LC-ωPBE-D3(BJ)/SMD//B3LYP-D4 gives the aqueous cleavage of the Si-H bond of Si(OH)F2-H by water (3 further explicit waters, in pure water, associative path) (remark: this method missed its lab check) a Gibbs energy of activation at 25 °C taken as the largest increase from the reactants or any preceding minimum of 75.6 kJ mol⁻¹ and a log10 of the per-bond transition state theory rate in s⁻¹ at 25 °C in pure H2O of -0.5.

LC-ωPBE-D3(BJ)/SMD//B3LYP-D4 gives the aqueous-phase peracetic acid oxidation of the Si-Sn bond in a SiH3-SnH3 cluster representing SiGeSn (3 additional explicit water molecules, 1 M etchant, single-step oxidation) (remark: this method missed its lab check) a Gibbs energy of activation at 25 °C taken as the largest increase from the reactants or any preceding minimum of 122.1 kJ mol⁻¹ and a log10(k_Eyring/s⁻¹) per bond at 25 °C with 1 mol/L etchant of -8.6.

LC-ωPBE-D3(BJ)/SMD//B3LYP-D4 gives Si–N bond cleavage in Si(NH2)F2-NH2 (silicon nitride cluster model) via acid hydrolysis with aqueous H3O⁺ (plus 3 explicit H2O, etchant conc. 1 M, proceeding associatively) (remark: this method missed its lab check; another path, with a much lower barrier, may be taken instead; ωB97M-V's Si-N barriers are far below those from measured etch rates) a Gibbs energy of activation at 25 °C taken as the largest increase from the reactants or any preceding minimum of 64.7 kJ mol⁻¹ and a log10(k_Eyring/s⁻¹) per bond at 25 °C with 1 mol/L etchant of 1.5.

PBE0-D3(BJ)/SMD//B3LYP-D4 predicts that the aqueous cleavage of the Si-O bond of Si(OCH3)2(CH2OC(O)(C(CH3)(=CH2)))-OCH3 by OH⁻ (plus 3 explicit H2O, etchant conc. 1 M, proceeding associatively) (remark: this method missed its lab check) has a Gibbs energy of activation at 25 °C taken as the largest increase from the reactants or any preceding minimum of 61.0 kJ mol⁻¹ and a log10(k_Eyring/s⁻¹) per bond at 25 °C with 1 mol/L etchant of 2.1.

ωB97M-V/C-PCM//B3LYP-D4 predicts that the aqueous cleavage of the Si-Si bond of Si(OH)3-SiH3 (a cluster model of silicon) by HF (3 further explicit waters, etchant at 1 mol/L, an alternative to the lowest path found, associative path) (remark: this method missed its lab check) has a Gibbs energy of activation at 25 °C taken as the largest increase from the reactants or any preceding minimum of 85.9 kJ mol⁻¹.

r²SCAN-D4/SMD//B3LYP-D4 gives the aqueous cleavage of the Ga-O bond of [Ga(OH)3-OSi(OH)3]⁻ (a cluster model of a silicate of Ga) by F⁻ (3 further explicit waters, etchant at 1 mol/L, a path on which the metal first binds the new group) (remark: this method missed its lab check; continuum solvation is poor at so high a charge; the metal has fewer neighbors than in many solids, so may react far more easily than its film; the metal may hold too few waters; ωB97M-V's barriers on metals are below measured ones; forms with a further bridge, which can be much lower, were left out) a Gibbs energy of activation at 25 °C taken as the largest increase from the reactants or any preceding minimum of 48.1 kJ mol⁻¹ and a log10(k_Eyring/s⁻¹) per bond at 25 °C with 1 mol/L etchant of 4.4.

LC-ωPBE-D3(BJ)/SMD//B3LYP-D4 gives aqueous Si-O scission with HF2⁻ as the etching species (SiF3-OSi(OH)3 cluster for SiO2) (plus 3 explicit H2O, etchant conc. 1 M, proceeding associatively) (remark: this method missed its lab check) a Gibbs energy of activation at 25 °C taken as the largest increase from the reactants or any preceding minimum of 30.2 kJ mol⁻¹ and a log10(k_Eyring/s⁻¹) per bond at 25 °C with 1 mol/L etchant of 7.5.

ωB97M-V/C-PCM//B3LYP-D4 predicts that the Ge-H cleavage reaction between F⁻(aq) and the Ge(SiH3)2F-H cluster model of SiGe (plus 3 explicit H2O, etchant conc. 1 M, proceeding associatively) (remark: this method missed its lab check; ωB97M-V's barriers for Ge and SiGe are far above those from measured etch rates) has a Gibbs energy of activation at 25 °C taken as the largest increase from the reactants or any preceding minimum of 147.2 kJ mol⁻¹ and a log10(k_Eyring/s⁻¹) per bond at 25 °C with 1 mol/L etchant of -13.0.

ωB97M-V/C-PCM//B3LYP-D4 gives the Si(NH2)2F-NHSiH3 + HF reaction in water (Si–N bond breaking, silicon nitride cluster model) (plus 6 explicit H2O, etchant conc. 1 M, proceeding associatively) (remark: this method missed its lab check; probably overstates the barrier, as another protonated group would leave first; ωB97M-V's Si-N barriers are far below those from measured etch rates) a Gibbs energy of activation at 25 °C taken as the largest increase from the reactants or any preceding minimum of 57.8 kJ mol⁻¹ and a log10(k_Eyring/s⁻¹) per bond at 25 °C with 1 mol/L etchant of 2.7.

ωB97M-V/C-PCM//B3LYP-D4 gives the aqueous cleavage of the Si-C bond of Si(OH)3-CH2SiH3 (a cluster model of SiC or SiCO) by F⁻ (6 further explicit waters, etchant at 1 mol/L, associative path) (remark: this method missed its lab check) a Gibbs energy of activation at 25 °C taken as the largest increase from the reactants or any preceding minimum of 132.3 kJ mol⁻¹ and a log10(k_Eyring/s⁻¹) per bond at 25 °C with 1 mol/L etchant of -10.4.

ωB97M-V/C-PCM//B3LYP-D4 gives the aqueous cleavage of the Si-F bond of SiH(SiH3)2-F (a cluster model of silicon after a halogen's etch) by water (helped by HF) (3 further explicit waters, etchant at 1 mol/L, direct path with no adduct) (remark: this method missed its lab check) a Gibbs energy of activation at 25 °C taken as the largest increase from the reactants or any preceding minimum of 78.7 kJ mol⁻¹ and a log10(k_Eyring/s⁻¹) per bond at 25 °C with 1 mol/L etchant of -1.0.

ωB97M-V/C-PCM//B3LYP-D4 predicts that the reaction of H2O2 with YCl2(H2O)–OY(OH)2(H2O) (model compound for Y2O3) in water that cleaves the Y–O linkage but not the reagent's O–O bond (3 addl. explicit H2O, 1 M etchant, alt. path (not lowest found), ligand association at the metal first) (remark: this method missed its lab check; rough, as a constrained structure stands in for a saddle; the metal has fewer neighbors than in many solids, so may react far more easily than its film; the metal may hold too few waters; ωB97M-V's barriers on metals are below measured ones; forms with a further bridge, which can be much lower, were left out) has a Gibbs energy of activation at 25 °C taken as the largest increase from the reactants or any preceding minimum of 64.6 kJ mol⁻¹.

PBE0-D3(BJ)/SMD//B3LYP-D4 gives the aqueous cleavage of the Si-N bond of SiF3-N(SiH3)2 (a cluster model of silicon nitride) by water (helped by HF) (3 further explicit waters, etchant at 1 mol/L, an alternative to the lowest path found, associative path) (remark: this method missed its lab check; a structure keeps a stray imaginary mode; ωB97M-V's Si-N barriers are far below those from measured etch rates) a Gibbs energy of activation at 25 °C taken as the largest increase from the reactants or any preceding minimum of 67.0 kJ mol⁻¹.

ωB97M-V/C-PCM//B3LYP-D4 predicts that the aqueous cleavage of the Si-H bond of Si(NH2)3-H (a cluster model of hydrogen-rich nitride or polysilazane) by water (pure water, 3 explicit water molecules added, associative alternative to the lowest pathway identified) (remark: this method missed its lab check) has a Gibbs energy of activation at 25 °C taken as the largest increase from the reactants or any preceding minimum of 90.6 kJ mol⁻¹.

LC-ωPBE-D3(BJ)/SMD//B3LYP-D4 predicts that the Si(NHSiH3)2(OH)-NHSiH3 + H2SO4 reaction in water (Si–N bond breaking, silicon nitride cluster model) (3 additional explicit water molecules, 1 M preassociated etchant, associative pathway) (remark: this method missed its lab check; ωB97M-V's Si-N barriers are far below those from measured etch rates) has a Gibbs energy of activation at 25 °C taken as the largest increase from the reactants or any preceding minimum of 24.5 kJ mol⁻¹ and a lg(k/s⁻¹) per bond from Eyring theory at 25 °C and c(preassociated etchant) = 1 mol/L of 8.5.

PBE0-D3(BJ)/SMD//B3LYP-D4 predicts that the aqueous-phase reaction of HF2⁻ with GeHF2-GeH3 (Ge cluster model) that breaks the Ge-Ge bond (plus 3 explicit H2O, etchant conc. 1 M, proceeding associatively) (remark: this method missed its lab check; B3LYP-D4 and ωB97M-V disagree, so the saddle may be misplaced; ωB97M-V's barriers for Ge and SiGe are far above those from measured etch rates) has a Gibbs energy of activation at 25 °C taken as the largest increase from the reactants or any preceding minimum of 137.9 kJ mol⁻¹ and a log10(k_Eyring/s⁻¹) per bond at 25 °C with 1 mol/L etchant of -11.4.